Calculated properties

Calculations on the (110) Mg4Be6O(PO4)6 surface (P23) with r²SCAN (remark: may be polar) yield a surface energy of 1.06 J/m2. Calculations on the (131) surface of Tl3NbS4 (Fdd2) with r2SCAN+rVV10 (remark: perhaps lowered by a distortion) yield a surface energy of 0.27 J/m2. With r2SCAN+rVV10, we obtain for the (201) Mg2HfSn2Se8 surface (P43) (remark: perhaps lowered by a distortion) a surface energy of 0.51 J/m2. Calculations on the (0001) surface of BaMgNi3O8 (R-3m) (no spin) with r2SCAN+U yield a surface energy of 0.81 J/m2.